| compound | symmetry | system | theory | result | expt. |
|---|---|---|---|---|---|
| In7Te10 | R32 | Mg_In (site 1 of 3), sublattice concentration 1/14 | r2SCAN | length of lattice vector a 15.30 Å; unit cell dimension c 19.14 Å; doped-site bond distance d_avg, averaged over the 4 nearest neighbours 2.813 Å; relative change in mean atomic volume 0.051 % | - |
| niobium monoxide (NbO) | Pm-3m | - | r2SCAN | length of lattice vector a 4.217 Å | a = 4.211 Å (X-ray diffraction) |
| RhNiCu2Al4 | Amm2 | - | r2SCAN | length of lattice vector a 2.960 Å; lattice constant b 5.869 Å; unit cell dimension c 11.70 Å | - |
| HfZrCN | P4mm | Sn_Zr (next to 2 C and 4 N), sublattice concentration 1/12 | r2SCAN | length of lattice vector a 3.270 Å; unit cell dimension c 13.84 Å; doped-site bond distance d_avg, averaged over the 6 nearest neighbours 2.297 Å; relative change in mean atomic volume 0.210 % | - |